With PBEsol on HSE06 geometries, we obtain for Ni on Zr's site in monoclinic ZrO2 in P21/c (charge +2, spin 1, about C1 symmetry, nucleus: Zr with 7 O at 2.03 to 2.38 Å, 2.38 Å from the atom with the most spin) (remark: hardly checked against measurements for such a metal; a lower, rearranged state exists; the isotropic part lacks core polarization) a Zr-91 spin-dipolar hyperfine constant A_dip (A∥ = A_iso + 2A_dip) of -0.40 MHz.